Q: What does r2SCAN ΔSCF on r2SCAN+rVV10 geometries give for a surface Co atom (bonded to 9 Co, and to B and Cl of the adsorbate; 0.1 Å above the adsorbate-free surface's top heavy atom; one of 3 alike) beside the adsorbed product of the step BCl3 → BCl2* + Cl* on bare Co(0001) (coverage 1.19 per nm²) (remark: its lab check passed, but had no case like this; its calibration, in a metal, may not carry over; the product may have lower forms; about the mean of a spin-split line)?
A: The core-level Co 2p3/2 binding energy (from the Fermi level, calibrated to one measured line) is 778.39 eV.